Computed values

Formula & System & Theory & Shortest bond from adsorbate F to surface La [Å] & Shortest bond from adsorbate Si to surface O [Å] & Largest change in Si-F bond length on adsorption [Å] \\
\hline
SiF4 adsorbed on bare hexagonal La2O3(0001) & coverage 0.83 per nm², intact & r2SCAN+rVV10 & 2.52 & 1.65 & 0.154 \\